{"formula": "Mo₃Ru intermetallic", "sg": "Pm3̄n", "case": "neutral ruthenium vacancy, cell size N_atoms = 32", "xc": "TM", "mean density of states in a window of roughly ±0.4 eV centred on EF [states/eV per atom]": 1.058}
{"formula": "scandium rhodium platinum boride Sc₂Rh₄Pt₂B", "sg": "I4/mmm", "case": "substitutional carbon impurity at the boron site, 1 out of 4", "xc": "DFT-HSE06", "substitution energy [eV]": 1.45}
{"formula": "AuZn intermetallic", "sg": "P2₁3", "case": "(001) slab, 10.0 Å slab", "xc": "DFT-r2SCAN", "vacuum work function [eV]": 4.67}
{"formula": "UBi2O6", "sg": "P-3m1", "case": "(11-20) surface, 5.8 Å film", "xc": "DFT-PBEsol", "conduction band minimum below the vacuum level [eV]": 4.30}
{"formula": "Cs2InBr3Cl2", "sg": "Cm", "xc": "SG4", "bulk modulus K [GPa]": 6}
{"formula": "barium silicide BaSi₂", "sg": "C2/m", "case": "(010) slab, 8.3 Å slab", "xc": "MS1", "valence band maximum below the vacuum level [eV]": 3.51}
{"formula": "cadmium telluride CdTe", "sg": "Pbca", "case": "(010) slab, 9.2 Å slab", "xc": "r2SCAN+rVV10", "conduction band minimum below the vacuum level [eV]": 3.53, "measured": "CdTe (F-43m): electron affinity = 4.28 eV (p-type)"}
{"formula": "niobium tungsten carbide NbW₃C₄", "sg": "Fmm2", "xc": "PET-OMat-S (machine-learned potential)", "bulk modulus K [GPa]": 348}
{"formula": "lanthanum iron aluminum silicide La₃FeAl₃Si₂", "sg": "P6̄2m", "case": "(101̄0) slab, 6.1 Å slab", "xc": "DFT-PBEsol", "mean density of states in a window of roughly ±0.2 eV centred on EF [states/eV per atom]": 1.039, "DOS spin polarization near EF [%]": -23.68, "maximum local spin moment [μ_B]": 0.938}
{"formula": "RhCu₅ intermetallic", "sg": "R32", "case": "(101̄0) slab, 5.1 Å slab", "xc": "DFT-r2SCAN", "mean nearest-neighbor separation [angstrom]": 2.454, "height difference between the highest and lowest nuclei in the film [angstrom]": 3.865, "minimum distance between any two atoms [angstrom]": 2.403}
{"formula": "La₂Pt₃AgSn₄ intermetallic", "sg": "P4̄m2", "case": "substitutional germanium impurity at the tin site (site 2 of 3), 1 out of 16", "xc": "r2SCAN+SOC", "substitution energy [eV]": 0.07}
{"formula": "Li4Ge2S3O3", "sg": "P1", "xc": "PBEsol+D3", "remark": "doubtful: it includes the strain energy of another functional's geometry", "mixing energy relative to Li₂GeO₃ and Li₂GeS₃ in the Imm2 structure [meV atom⁻¹]": 115.3}
{"formula": "aluminum niobium carbide AlNbC₂", "sg": "R3̄m", "case": "(112̄0) slab, 7.8 Å slab", "xc": "WC", "vacuum work function [eV]": 4.46}
{"formula": "Sc₂RuZn₄ intermetallic", "sg": "P4/nmm", "case": "substitutional cadmium impurity at the zinc site, 1 out of 16", "xc": "DFT-r2SCAN", "unit cell dimension a [angstrom]": 6.781, "lattice constant c [angstrom]": 4.940, "average distance from the impurity site to the 11 nearest atoms [angstrom]": 2.852, "change in cell volume per atom [%]": 1.472}
{"formula": "(010)-oriented CdPb₃SeTe₃ surface", "sg": "Amm2", "case": "13.2 Å slab", "xc": "DFT-PBEsol", "valence band maximum below the vacuum level [eV]": 4.63}
{"formula": "MgSc4PtCu2", "sg": "R-3m", "case": "(10-10) surface, 5.4 Å film", "xc": "DFT-PBEsol", "E_surf [J/m^2]": 1.45}